Computed values

Formula & Case & Theory & Remark & Ferroelectric switching barrier [meV per formula unit] \\
\hline
Zn and W co-doped wurtzite AlN (6.25% and 2.08% of cation sites, respectively) & 0 GPa, one Al$_{44}$Zn$_{3}$WN$_{48}$ quasirandom supercell, lowest of the unconstrained ferroelectric switching paths found, 48 formula units & r²SCAN+rVV10 & not checked against measurements & 77.3 \\